Simulation summary

Task: estimate the RPBE ΔSCF on r²SCAN+rVV10 geometries result for a Cl atom (bonded to B, and to Cu of the surface; one of 2 alike) of intact adsorbed BCl3 on clean (100) surface of copper (areal coverage of 0.99 per square nanometer) (remark: its lab check passed, but had no case like this).
Answer: Cl 2p3/2 BE (vs. EF, one-point calibration to experiment) 199.23 eV

Q: What does HSE06 ΔSCF on r²SCAN+rVV10 geometries give for a Cl atom (in Cl3Zr; bonded to Zr; one of 3 alike) of the adsorbed product of the step Si-H* + ZrCl4 → Si-ZrCl3* + HCl on (2×1)-reconstructed Si₀.₅Ge₀.₅(100) with each dimer atom capped by a single H (areal coverage of 0.82 per square nanometer) (remark: its lab check passed, but had no case like this; one random arrangement of the alloy; the product may have lower forms)?
A: The Cl 2p3/2 core-level binding energy (CLBE, from the surface's pre-adsorption vacuum level, aligned to one measured peak) is 204.01 eV.

Task: estimate the PBEsol ΔSCF on r²SCAN+rVV10 geometries result for a Cl atom (bonded to Si, and to Hf of the surface) of intact adsorbed SiMe3Cl on amorphous HfO2 with 6.7 F per nm² (coverage 0.84 per nm²) (remark: its lab check passed, but had no case like this; one small patch, and a learned potential made the glass; the surface is metastable, as it has a lower form).
Answer: Cl 2p3/2 core-level binding energy (CLBE, from the surface's pre-adsorption vacuum level, aligned to one measured peak) 205.68 eV

Task: estimate the r²SCAN ΔSCF on r²SCAN+rVV10 geometries result for a Cl atom (in ClF2; bonded to 2 F, and to O of the surface) of reacted ClF3 (split into ClF2 (on O) and F (on Ti)) on clean anatase TiO₂(101) surface (areal coverage of 0.86 per square nanometer) (remark: its lab check passed, but had no case like this; other products may be lower; less sure, as electrons probably drifted into a level that the hole pulls down).
Answer: Cl 2p3/2 core-level binding energy (CLBE, from the surface's pre-adsorption vacuum level, aligned to one measured peak) 209.66 eV

Task: estimate the RPBE ΔSCF on r²SCAN+rVV10 geometries result for a Cl atom (bonded to P; one of 3 alike) of intact adsorbed PCl3 on Ir(111) surface with a 1/4 ML (2×2) oxygen overlayer in fcc hollow sites (areal coverage of 0.98 per square nanometer) (remark: its lab check passed, but had no case like this; at best metastable, as a reacted form is lower).
Answer: Cl 2p3/2 BE (vs. EF, one-point calibration to experiment) 199.10 eV

Q: What does RPBE ΔSCF on r²SCAN+rVV10 geometries give for a Cl atom (in BCl2; bonded to B, and to Ti of the surface; one of 2 alike) of the adsorbed product of the step BCl3 → BCl2* + Cl* on bare TiN (100) substrate (areal coverage of 0.86 per square nanometer) (remark: its lab check passed, but had no case like this; the product may have lower forms)?
A: The Cl 2p3/2 BE (vs. EF, one-point calibration to experiment) is 199.69 eV.

Task: estimate the PBEsol ΔSCF on r²SCAN+rVV10 geometries result for a Cl atom (bonded to Sn; Cl-Sn 2.33 Å; one of 3 alike) of intact adsorbed SnCl4 on α-cristobalite SiO₂(101) with OSiMe3 and OH coverages of 2.4 and 2.4 nm⁻² (areal coverage of 0.61 per square nanometer) (remark: its lab check passed, but had no case like this; one of several forms of this termination).
Answer: Cl 2p3/2 core-level binding energy (CLBE, from the surface's pre-adsorption vacuum level, aligned to one measured peak) 204.40 eV

Task: estimate the PBEsol ΔSCF on r²SCAN+rVV10 geometries result for a Cl atom (bonded to Nb, and to Ru of the surface; one of 2 alike) of intact adsorbed NbCl5 on Ru(0001), with a quarter layer of O in hcp hollows (2×2) (coverage 0.99 per nm²) (remark: its lab check passed, but had no case like this).
Answer: Cl 2p3/2 BE (vs. EF, one-point calibration to experiment) 198.60 eV

Task: estimate the LAK ΔSCF on r²SCAN geometries result for an added Cl atom (bonded to 5 Ti at 2.31 to 2.40 Å; 0.8 Å into the electrode from the electrode's outer plane) at Cl on C's site (0.8 Å into the electrode from the electrode's outer plane) in a stack of monoclinic HfO2(001) between Ti3AlC(001) electrodes (remark: atoms' shifts narrowly missed their lab check; one small model of the interface; includes a wider rearrangement of the stack; the stack's own moments are left out).
Answer: Fermi-level-referenced Cl 2p3/2 binding energy (calibrated with one measured line) 200.76 eV

Q: What does r²SCAN ΔSCF on r²SCAN+rVV10 geometries give for a Cl atom (bonded to As of the surface) of reacted ClF3 (split into Cl (on As), F (on As) and 2 × F (on Ga)) on bare GaAs(110) (coverage 0.74 per nm²) (remark: its lab check passed, but had no case like this; other products may be lower)?
A: The Cl 2p3/2 core-level binding energy (CLBE, from the surface's pre-adsorption vacuum level, aligned to one measured peak) is 203.57 eV.

Q: What does PBEsol ΔSCF on r²SCAN+rVV10 geometries give for a Cl atom (bonded to Si; 3.8 Å above the adsorbate-free surface's top heavy atom) of intact adsorbed SiCl4 on clean (1̄11) face of ZrO₂ in the monoclinic phase (areal coverage of 0.75 per square nanometer) (remark: its lab check passed, but had no case like this; at best metastable, as a reacted form is lower)?
A: The Cl 2p3/2 core-level binding energy (CLBE, from the surface's pre-adsorption vacuum level, aligned to one measured peak) is 203.67 eV.

Task: estimate the HSE06 ΔSCF on r²SCAN+rVV10 geometries result for a surface Cl atom (bonded to Si of the adsorbate; 1.7 Å above the adsorbate-free surface's top heavy atom) beside reacted SiH2 (turned into ClH2Si (with Cl from the slab, on Si)) on Si(100)-(2×1), with one Cl on each dimer atom (coverage 0.85 per nm²) (remark: its lab check passed, but had no case like this; other products may be lower).
Answer: Cl 2p3/2 core-level binding energy (CLBE, from the surface's pre-adsorption vacuum level, aligned to one measured peak) 204.80 eV